Calculated properties

Task: estimate the HSE06 ΔSCF on r²SCAN geometries result for Ge on C's site next to interstitial H in C (Fd-3m) (charge +1, atom: C with 3 C at 1.51 to 1.52 Å and 1 Ge at 1.77 Å, 1.8 Å from the defect) (remark: such values missed their lab check).
Answer: core-level C 1s binding-energy shift (relative to the perfect crystal) -0.46 eV

Q: What does RPBE ΔSCF on r²SCAN+rVV10 geometries give for a C atom (bonded to 3 H and S) of intact adsorbed MeSO3H on clean Mo(110) (coverage 0.89 per nm²) (remark: not checked against measurements; at best metastable, as a reacted form is lower; the hole is probably overscreened in this small cell; a charge-transfer final state, so the main line may lie higher)?
A: The core-level C 1s binding-energy shift (relative to C bonded to 3 H and S in gaseous MeSO3H, after adding the adsorbate-free surface's work function) is -0.48 eV.

Q: What does HSE06 ΔSCF on r²SCAN+rVV10 geometries give for a C atom (bonded to 3 H and O) of intact adsorbed Hf(MeCp)2Me(OMe) on dried amorphous SiO2, with strained, exposed Si and 1.4 free OH per nm² (coverage 0.69 per nm²) (remark: not checked against measurements; one small patch, and a learned potential made the glass; the surface is metastable, as it has a lower form)?
A: The core-level C 1s binding-energy shift (relative to C bonded to 3 H and O in gaseous Hf(MeCp)2Me(OMe)) is 0.25 eV.

Q: What does r²SCAN ΔSCF on r²SCAN+rVV10 geometries give for a C atom (in C3H9Si; bonded to 3 H and Si; one of 3 alike) of the adsorbed product of the step O-H* + SiMe3(NMe2) → O-SiMe3* + HNMe2 on hydroxylated α-Al2O3(1-102) surface with 4.1 terminal and 4.1 bridging OH groups per nm² (coverage 0.82 per nm²) (remark: not checked against measurements; the product may have lower forms)?
A: The core-level C 1s binding-energy shift (relative to C bonded to 3 H and Si in gaseous SiMe3(NMe2)) is -0.98 eV, the initial-state part of the C 1s shift (relative to C bonded to 3 H and Si in gaseous SiMe3(NMe2)) is -0.23 eV and the final-state (screening) part of the C 1s shift (relative to C bonded to 3 H and Si in gaseous SiMe3(NMe2)) is -0.75 eV.

Q: What does HSE06 ΔSCF on r²SCAN+rVV10 geometries give for a C atom (in CH3In; bonded to 3 H and In) of reacted InMe3 (split into CH3In (on Ga and N), CH3 (on N) and CH3 (on Ga)) on pristine GaN (10-10) facet (coverage 1.01 per nm²) (remark: not checked against measurements; other products may be lower)?
A: The core-level C 1s binding-energy shift (relative to C bonded to 3 H and In in gaseous InMe3) is -0.44 eV.

Task: estimate the r²SCAN ΔSCF on r²SCAN+rVV10 geometries result for a C atom (bonded to 2 F, and to O and Mg of the surface) of intact adsorbed CF2 on bare MgO(100) (coverage 0.71 per nm²) (remark: not checked against measurements; at best metastable, as a reacted form is lower).
Answer: core-level C 1s binding-energy shift (relative to C bonded to 2 F in gaseous CF2) -5.17 eV, initial-state part of the C 1s shift (relative to C bonded to 2 F in gaseous CF2) -2.48 eV and final-state (screening) part of the C 1s shift (relative to C bonded to 2 F in gaseous CF2) -2.69 eV

Task: estimate the r²SCAN ΔSCF result for a complex of substitutional bismuth and substitutional carbon in diamond cubic Si (#227) (charge +1, atom: C with 3 Si at 1.99 Å and 1 Bi at 2.40 Å, part of the defect) (remark: such values missed their lab check; one k-point can split like atoms by about 0.3 eV; less sure, as charge may have moved towards the hole).
Answer: core-level C 1s binding-energy shift (relative to C on Si's site at charge 0) 0.25 eV and final-state (screening) part of the C 1s shift (relative to C on Si's site at charge 0) -0.23 eV

Task: estimate the PBEsol ΔSCF on r²SCAN+rVV10 geometries result for a C atom (bonded to 3 H and C; one of 2 alike) of intact adsorbed ZnEt2 on NH2- and NH-covered beta-phase Si3N4(0001) (6.0 and 6.0 per nm², respectively) (coverage 0.67 per nm²) (remark: not checked against measurements).
Answer: core-level C 1s binding-energy shift (relative to C bonded to 3 H and C in gaseous ZnEt2) -1.80 eV

Q: What does r²SCAN ΔSCF on r²SCAN+rVV10 geometries give for a C atom (bonded to 3 H and O; one of 4 alike) of intact adsorbed Hf(OMe)4 on hydroxylated monoclinic HfO2(-111), with 2.3 terminal OH and 2.3 bridging OH per nm² (coverage 0.76 per nm²) (remark: not checked against measurements; a bond of the surface opens)?
A: The core-level C 1s binding-energy shift (relative to C bonded to 3 H and O in gaseous Hf(OMe)4) is -0.82 eV, the initial-state part of the C 1s shift (relative to C bonded to 3 H and O in gaseous Hf(OMe)4) is 0.42 eV and the final-state (screening) part of the C 1s shift (relative to C bonded to 3 H and O in gaseous Hf(OMe)4) is -1.24 eV.

Task: estimate the PBEsol ΔSCF on r²SCAN+rVV10 geometries result for a C atom (in C9H24HfN3; bonded to 3 H and N; one of 3 alike) of the adsorbed product of the step Hf(NEtMe)4 → Hf(NEtMe)3* + NEtMe* on pristine TiN (100) facet (coverage 0.86 per nm²) (remark: not checked against measurements; the product may have lower forms; the hole is probably overscreened in this small cell).
Answer: core-level C 1s binding-energy shift (relative to C bonded to 3 H and N in gaseous Hf(NEtMe)4, after adding the adsorbate-free surface's work function) -1.29 eV

Q: What does r²SCAN ΔSCF on r²SCAN+rVV10 geometries give for a C atom (in CO; bonded to O, and to 3 Rh of the surface) of reacted Co(CO)3(NO) (split into C2CoNO3 (on Rh) and CO (on Rh)) on clean Rh(111) (coverage 1.01 per nm²) (remark: not checked against measurements; other products may be lower)?
A: The core-level C 1s binding-energy shift (relative to C bonded to O and Co in gaseous Co(CO)3(NO), after adding the adsorbate-free surface's work function) is -3.49 eV, the initial-state part of the C 1s shift (relative to C bonded to O and Co in gaseous Co(CO)3(NO), after adding the adsorbate-free surface's work function) is -0.25 eV and the final-state (screening) part of the C 1s shift (relative to C bonded to O and Co in gaseous Co(CO)3(NO), after adding the adsorbate-free surface's work function) is -3.24 eV.

Task: estimate the r²SCAN ΔSCF result for a complex of silicon on the carbon site and a native carbon interstitial in 4H-SiC (4H polytype, charge 0, on the C site with 4 Si at 1.89 Å, atom: C with 1 C at 1.49 Å and 3 Si at 1.77 to 1.86 Å, part of the defect) (remark: such values missed their lab check; less sure, as charge may have moved towards the hole).
Answer: core-level C 1s binding-energy shift (relative to the mean over C's sites in the perfect crystal) -0.56 eV and final-state (screening) part of the C 1s shift (relative to the mean over C's sites in the perfect crystal) -0.32 eV

Task: estimate the HSE06 ΔSCF on r²SCAN+rVV10 geometries result for a C atom (bonded to H and 2 C; one of 3 alike) of intact adsorbed pyridine on pristine p(2×2)-reconstructed Ge(100) with buckled dimers (coverage 0.78 per nm²) (remark: not checked against measurements; less sure, as electrons probably drifted into a level that the hole pulls down).
Answer: core-level C 1s binding-energy shift (relative to C bonded to H and 2 C in gaseous pyridine, 1.39 and 1.39 Å from its heavy neighbours) -0.29 eV

Task: estimate the r²SCAN ΔSCF on r²SCAN+rVV10 geometries result for a C atom (in C4H10Ga; bonded to 3 H and C; one of 2 alike) of the adsorbed product of the step O-H* + GaEt3 → O-GaEt2* + C2H6 on hydroxylated wurtzite ZnO(0001) with a bridging OH density of 5.6 × 10¹⁴ cm⁻² (coverage 0.92 per nm²) (remark: not checked against measurements; the slab has an unscreened polarization field; the product may have lower forms).
Answer: core-level C 1s binding-energy shift (relative to C bonded to 3 H and C in gaseous GaEt3) -2.27 eV, initial-state part of the C 1s shift (relative to C bonded to 3 H and C in gaseous GaEt3) -0.98 eV and final-state (screening) part of the C 1s shift (relative to C bonded to 3 H and C in gaseous GaEt3) -1.29 eV

Q: What does HSE06 ΔSCF on r²SCAN+rVV10 geometries give for a C atom (in C2H6N; bonded to 3 H and N; one of 2 alike) of the adsorbed product of the step SiMe3(NMe2) → SiMe3* + NMe2* on bare TiO2 rutile (110) surface (coverage 0.87 per nm²) (remark: not checked against measurements; the product may have lower forms)?
A: The core-level C 1s binding-energy shift (relative to C bonded to 3 H and N in gaseous SiMe3(NMe2)) is -0.06 eV.

Task: estimate the RPBE ΔSCF on r²SCAN+rVV10 geometries result for a C atom (in C6H5S; bonded to H and 2 C) of reacted PhSH (split into C6H5S (on Co) and H (on Co)) on clean Co(0001) (coverage 1.19 per nm²) (remark: not checked against measurements; other products may be lower).
Answer: core-level C 1s binding-energy shift (relative to C bonded to H and 2 C in gaseous PhSH, 1.39 and 1.39 Å from its heavy neighbours, after adding the adsorbate-free surface's work function) -0.60 eV